PBEsol predicts that the (001) surface of Ba5P4 (Cmce) (4.2 Å film) has a surface energy of 0.52 J/m2.
HSE06 gives a (100)-cut slab of IrCuZnGa (thickness ≈ 10 Å, Li substituted for the outermost Cu) (remark: doubtful) a density of states within about 0.2 eV of the Fermi level of 0.257 states/eV per atom.